* amorphous SiO2 with 4.1 OH/nm², reaction O-H* + MoCl5 → O-MoCl4* + HCl at a full inhibitor layer of methanesulfonic acid (bound by MeSO3H + OH* → CH3SO3* + H2O; 3.4 per nm²), surface cell area 1.45 nm²: r2SCAN+rVV10 (remark: one patch of a glass that a learned potential made; the slab has a lower form) Bader charge of the reacting O atom at the transition state -1.42 e, Bader charge of the reacting H atom at the transition state 0.48 e, Bader charge of the reacting Mo atom at the transition state 2.16 e, Bader charge of the reacting Cl atom at the transition state -0.43 e
* amorphous Al2O3 with 7.2 OH/nm², reaction O-H* + MoCl5 → O-MoCl4* + HCl at a full inhibitor layer of ethanethiol (bound by EtSH + OH* → C2H5S* + H2O; 4.5 per nm²), less one molecule per cell,, surface cell area 1.11 nm²: r2SCAN+rVV10 (remark: one patch of a glass that a learned potential made; the slab has a lower form) Bader charge of the reacting O atom at the transition state -1.28 e, Bader charge of the reacting H atom at the transition state 0.49 e, Bader charge of the reacting Mo atom at the transition state 2.18 e, Bader charge of the reacting Cl atom at the transition state -0.50 e
* amorphous HfO2 with 6.7 OH/nm², reaction Ru(tmm)(CO)3 → Ru(tmm)(CO)2* + CO (Ru(tmm)(CO)3 = tricarbonyl(trimethylenemethane)ruthenium) at a full inhibitor layer of butylphosphonic acid (bound by BuPO3H2 + OH* → PC4H10O3* + H2O; 3.3 per nm²), surface cell area 1.19 nm²: r2SCAN+rVV10 (remark: an unconfirmed saddle; one patch of a glass that a learned potential made) Bader charge of the reacting O atom at the transition state -1.23 e, Bader charge of the reacting Ru atom at the transition state 0.90 e, Bader charge of the reacting C atom at the transition state 1.18 e